DFT results

compound	space group	theory	result
monoclinic Al₃AsGa₄N₅P	#8	PET-MAD-S 1.6 (machine-learned potential)	shear modulus (Hill average) 80.99 GPa; Young's modulus (Hill average) 203.4 GPa; highest zone-centre vibration of the computed cell 737.5 cm⁻¹; energy of mixing from Ga4Al3N5P2 and Ga4Al3N5As2 in the Cm structure -1.265 meV/atom; Poisson's ratio (Hill average) 0.256; Vickers hardness (empirical estimate) 12.23 GPa
tetragonal AgCsO₂Rb₄Te	#123	DFT (PBEsol)	shear modulus (Hill average) 9.34 GPa; Young's modulus (Hill average) 24.48 GPa; elastic constant C11 37.46 GPa; elastic constant C12 9.54 GPa; elastic constant C13 13.47 GPa; elastic constant C33 48.26 GPa
rhombohedral ordered Sc₀.₈Ga₀.₂N	#166	DFT (PBEsol)	shear modulus (Hill average) 133.7 GPa; Young's modulus (Hill average) 332.4 GPa; elastic constant C11 424.8 GPa; elastic constant C12 124.8 GPa; elastic constant C13 100.9 GPa
monoclinic Hg₂MgSe₂Te	#8	PET-OMat-S (machine-learned potential)	shear modulus (Hill average) 14.00 GPa; Young's modulus (Hill average) 37.49 GPa; Poisson's ratio (Hill average) 0.339; longitudinal speed of sound in a polycrystal 3.032 km/s; transverse speed of sound in a polycrystal 1.496 km/s; elastic Debye temperature 158.4 K